DFT results

Formula & Space group & System & Functional & Remark & Only stable charge [e] \\
\hline
Al$_3$InP$_4$ & P$\bar{4}$3m & Gd$_{In}$ defect, atomically ordered alloy & HSE06 hybrid DFT & - & 0.00 \\
AlInP$_2$ & P$\bar{4}$m2 & Y$_{Al}$ defect & DD-RSH-CAM & - & 0.00 \\
CdMg$_3$Te$_4$ & P$\bar{4}$3m & K$_{i}$ defect, atomically ordered alloy & r2SCAN+rVV10 with HSE06 band edges & the carriers may be the host's own; a lower state may be missing; a further charge may be stable & 1 \\
Ge$_4$SeS$_3$ & P$\bar{1}$ & Te$_{Se}$ defect, atomically ordered alloy & DD-RSH-CAM & - & 0.00 \\